DFT results

With PBEsol, we obtain for TiCr2MnO8 [Cm] a calculated energy gap of 0.00 eV. With evGW@r2SCAN, we obtain for LiAgBi2Se4 [P2/m] a calculated energy gap of 0.75 eV.